monoclinic ordered W₀.₅Mo₀.₅STe [P2/m] / PET-OMAD-S+D3(BJ) (machine-learned potential) / VRH shear modulus G: 46.57 GPa / Young's modulus E in the Hill approximation: 115.6 GPa / ν_VRH: 0.241
tetragonal Co1 Cu1 Ti2 [P4mm] / EAM (force field) / VRH shear modulus G: 33.76 GPa / Young's modulus E in the Hill approximation: 92.51 GPa / C11: 125.5 GPa / C12: 115.0 GPa / C13: 112.6 GPa / C33: 138.3 GPa
tetragonal Co1 Ni1 Pt2 [I4/mmm] / EAM (force field) / VRH shear modulus G: 60.84 GPa / Young's modulus E in the Hill approximation: 167.3 GPa / C11: 287.4 GPa / C12: 193.4 GPa / C13: 202.3 GPa / C33: 246.4 GPa
Ni3AgSn3 [Cm] / PET-OMat-S (machine-learned potential) / VRH shear modulus G: 30.44 GPa / Young's modulus E in the Hill approximation: 82.66 GPa / ν_VRH: 0.358 / polycrystalline P-wave velocity: 3.995 km/s / shear sound speed (polycrystalline): 1.880 km/s / elastic-constant Debye temperature TD: 242.0 K
Ni2Cu7 [P-31m] / PET-OMat-S (machine-learned potential) / VRH shear modulus G: 61.01 GPa / Young's modulus E in the Hill approximation: 162.1 GPa / C11: 262.2 GPa / C12: 115.0 GPa / C13: 95.70 GPa / C33: 278.9 GPa
monoclinic As3 Nb2 P3 Ta3 V1 [C2] / SevenNet-l3i5 (machine-learned potential) / VRH shear modulus G: 78.48 GPa / Young's modulus E in the Hill approximation: 204.3 GPa / ν_VRH: 0.302
Al6SbPAs4 [Cm] / PET-OMAD-S (machine-learned potential) / VRH shear modulus G: 35.59 GPa / Young's modulus E in the Hill approximation: 90.53 GPa / maximum zone-centre phonon frequency ω_max of the modelled cell: 396.1 cm-1 / ΔE_mix vs. Imm2 Al₃PAs₂ and Imm2 Al₃SbAs₂: 8.324 meV/atom / ν_VRH: 0.272 / Vickers hardness HV from an empirical formula: 5.374 GPa
orthorhombic ordered SrSe₀.₂₅Te₀.₇₅ [Cmmm] / PET-OMAD-S (machine-learned potential) / VRH shear modulus G: 22.31 GPa / Young's modulus E in the Hill approximation: 56.03 GPa / maximum zone-centre phonon frequency ω_max of the modelled cell: 157.4 cm-1 / ν_VRH: 0.256 / polycrystalline P-wave velocity: 3.722 km/s / shear sound speed (polycrystalline): 2.133 km/s
Sb2S2Te [R-3m] / PET-OMat-S+D3(BJ) (machine-learned potential) / VRH shear modulus G: 18.25 GPa / Young's modulus E in the Hill approximation: 47.77 GPa / C11: 62.00 GPa / C12: 30.45 GPa / C13: 33.19 GPa / C33: 56.89 GPa
orthorhombic Nb1 Ni1 Ta1 [Fmmm] / PET-OMat-S (machine-learned potential) / VRH shear modulus G: 64.11 GPa / Young's modulus E in the Hill approximation: 173.2 GPa / ν_VRH: 0.351 / polycrystalline P-wave velocity: 4.884 km/s / shear sound speed (polycrystalline): 2.339 km/s / elastic-constant Debye temperature TD: 312.7 K
orthorhombic Al3 As1 N2 [Cmc2₁] / PBEsol / VRH shear modulus G: 73.64 GPa / Young's modulus E in the Hill approximation: 188.7 GPa / maximum zone-centre phonon frequency ω_max of the modelled cell: 674.5 cm-1 / ν_VRH: 0.281 / polycrystalline P-wave velocity: 7.996 km/s / shear sound speed (polycrystalline): 4.410 km/s
monoclinic ordered Rb₀.₂₅K₀.₇₅GaH [Pm] / SevenNet-l3i5+D3(BJ) (machine-learned potential) / VRH shear modulus G: 11.89 GPa / Young's modulus E in the Hill approximation: 31.68 GPa / maximum zone-centre phonon frequency ω_max of the modelled cell: 1503 cm-1 / ΔE_mix vs. R-3m KGaH and R-3m RbGaH: 1.160 meV/atom / ν_VRH: 0.333 / polycrystalline P-wave velocity: 3.914 km/s
triclinic B4 Pb1 S12 Sn1 Sr2 [P-1] / SevenNet-l3i5+D3(BJ) (machine-learned potential) / VRH shear modulus G: 12.49 GPa / Young's modulus E in the Hill approximation: 33.36 GPa / maximum zone-centre phonon frequency ω_max of the modelled cell: 914.8 cm-1 / ΔE_mix vs. R-3 SrB₂PbS₆ and R-3 SrB₂SnS₆: -5.309 meV/atom / ν_VRH: 0.336 / polycrystalline P-wave velocity: 3.828 km/s
monoclinic Ge2 Ni1 Pd1 [P2₁/m] / MACE-MPA-0 (machine-learned potential) / VRH shear modulus G: 42.31 GPa / Young's modulus E in the Hill approximation: 113.0 GPa / ν_VRH: 0.335 / polycrystalline P-wave velocity: 4.477 km/s / shear sound speed (polycrystalline): 2.230 km/s / elastic-constant Debye temperature TD: 301.1 K
hexagonal Co1 Ru1 Ta1 [P6₃/mmc] / MACE-MPA-0 (machine-learned potential) / VRH shear modulus G: 123.1 GPa / Young's modulus E in the Hill approximation: 324.6 GPa / C11: 488.1 GPa / C12: 248.9 GPa / C13: 191.0 GPa / C33: 460.1 GPa
Cu3AgO4 [Fmmm] / SevenNet-0 (machine-learned potential) / VRH shear modulus G: 18.07 GPa / Young's modulus E in the Hill approximation: 51.77 GPa / maximum zone-centre phonon frequency ω_max of the modelled cell: 451.3 cm-1 / ΔE_mix vs. P42/mmc AgO and P42/mmc CuO: -4.672 meV/atom / ν_VRH: 0.433 / polycrystalline P-wave velocity: 4.950 km/s